{"formula": "TaAu5", "sg": "P-62m", "xc": "HSE06 hybrid DFT", "computed band gap E_g [eV]": 0.00}
{"formula": "Tl3AgS2", "sg": "C2/m, no. 12", "xc": "HSE06 hybrid DFT", "computed band gap E_g [eV]": 1.21}
{"formula": "La4AgAu", "sg": "P4/mcc, no. 124", "xc": "r2SCAN meta-GGA", "computed band gap E_g [eV]": 0.00}
{"formula": "ordered K0.5Na0.5TaO3", "sg": "P4/mmm, no. 123", "xc": "HSE06 hybrid DFT", "computed band gap E_g [eV]": 3.66}
{"formula": "Cs2MnVBr6", "sg": "Fm-3m, no. 225", "xc": "HSE06 hybrid DFT", "computed band gap E_g [eV]": 3.07}
{"formula": "Fe2Pt2Cu3", "sg": "C2/m, no. 12", "xc": "r2SCAN meta-GGA", "computed band gap E_g [eV]": 0.00}
{"formula": "Pm2(CN2)S2", "sg": "C2/m, no. 12", "xc": "HSE06 hybrid DFT", "remark": "4f levels left out", "computed band gap E_g [eV]": 3.77}
{"formula": "Sr5Bi3O12", "sg": "P-1, no. 2", "xc": "r2SCAN meta-GGA", "computed band gap E_g [eV]": 0.00}
{"formula": "Cs2GaVF6", "sg": "R-3m, no. 166", "xc": "HSE06 hybrid DFT", "computed band gap E_g [eV]": 3.67}
{"formula": "MgNi4Sn5", "sg": "C2/m", "xc": "r2SCAN meta-GGA", "computed band gap E_g [eV]": 0.00}
{"formula": "Cs2AgYI6", "sg": "Fm-3m, no. 225", "xc": "HSE06 hybrid DFT", "computed band gap E_g [eV]": 3.68}
{"formula": "TlInP2S7", "sg": "C2, no. 5", "xc": "HSE06 hybrid DFT", "computed band gap E_g [eV]": 2.89}
{"formula": "HfTiO4", "sg": "I-4m2", "xc": "HSE06 hybrid DFT", "computed band gap E_g [eV]": 3.77, "expt.": "HfTiO4 (orthorhombic, Pbcn): optical gap 3.42 eV (film, as deposited, indirect allowed transition, XPS Hf:Ti 0.48:0.52, optical absorption)"}
{"formula": "Hf2Fe3Ge", "sg": "P63/mmc, no. 194", "xc": "r2SCAN meta-GGA", "computed band gap E_g [eV]": 0.00}
{"formula": "CaCo(AsO4)F", "sg": "C2/c", "xc": "HSE06 hybrid DFT", "computed band gap E_g [eV]": 4.41}
{"formula": "CoNi9Al2", "sg": "P-1, no. 2", "xc": "r2SCAN meta-GGA", "computed band gap E_g [eV]": 0.00}
{"formula": "Mn3SnBr8", "sg": "R-3m, no. 166", "xc": "r2SCAN+U+rVV10", "computed band gap E_g [eV]": 2.88}
{"formula": "Cs2InCrF6", "sg": "Fm-3m, no. 225", "xc": "HSE06 hybrid DFT", "computed band gap E_g [eV]": 4.49}
{"formula": "Mg23Al30", "sg": "R-3, no. 148", "xc": "r2SCAN meta-GGA", "computed band gap E_g [eV]": 0.00}
{"formula": "Ir3Si7", "sg": "Im-3m", "xc": "HSE06 hybrid DFT", "computed band gap E_g [eV]": 0.78}
{"formula": "BaNd2PtO5", "sg": "P4/mbm, no. 127", "xc": "GW (G₀W₀@r2SCAN)", "remark": "4f levels left out", "computed band gap E_g [eV]": 4.05}
{"formula": "CrSiSe2F", "sg": "P4/mmm", "xc": "r2SCAN meta-GGA", "computed band gap E_g [eV]": 0.00}
{"formula": "La3CmO4Cl4", "sg": "Pmm2, no. 25", "xc": "HSE06 hybrid DFT", "computed band gap E_g [eV]": 5.59}
{"formula": "Ti3NbV2(PO4)6", "sg": "R3, no. 146", "xc": "HSE06 hybrid DFT", "computed band gap E_g [eV]": 1.28}
{"formula": "Li2MnVF6", "sg": "R3", "xc": "HSE06 hybrid DFT", "computed band gap E_g [eV]": 3.65}
{"formula": "Ba3Si2P4", "sg": "C2/c, no. 15", "xc": "HSE06 hybrid DFT", "computed band gap E_g [eV]": 1.24}
{"formula": "CsBe2P3O10", "sg": "C2/c, no. 15", "xc": "HSE06 hybrid DFT", "computed band gap E_g [eV]": 7.65}
{"formula": "CuFeRhS4", "sg": "P4122", "xc": "r2SCAN meta-GGA", "computed band gap E_g [eV]": 0.11}
{"formula": "Na4SnSe4", "sg": "P-421c", "xc": "r2SCAN+rVV10", "computed band gap E_g [eV]": 1.99, "expt.": "Na4SnSe4 (tetragonal): band gap 2.17 eV (single crystal)"}
{"formula": "MnIn2Se3S", "sg": "P1", "xc": "HSE06 hybrid DFT", "computed band gap E_g [eV]": 2.11}
{"formula": "Zr3Rh4In", "sg": "Pmma, no. 51", "xc": "r2SCAN meta-GGA", "computed band gap E_g [eV]": 0.00}
{"formula": "PbMn2F8", "sg": "I-42m, no. 121", "xc": "HSE06 hybrid DFT", "computed band gap E_g [eV]": 3.71}